First-principles data

orthorhombic Sr2NiRhIn4 (space group Amm2); r2SCAN; states at the Fermi level per eV per atom of its element (Sr 4d) 0.33; states at the Fermi level per eV per atom of its element (Ni 3d) 0.44; states at the Fermi level per eV per atom of its element (Rh 4d) 0.53; states at the Fermi level per eV per atom of its element (In 5s) 0.049; states at the Fermi level per eV per atom of its element (In 5p) 0.42
monoclinic IrCuZn3 (space group C2/m); r2SCAN; states at the Fermi level per eV per atom of its element (Ir 5d) 0.37; states at the Fermi level per eV per atom of its element (Cu 3d) 0.058; states at the Fermi level per eV per atom of its element (Zn 3d) 0.008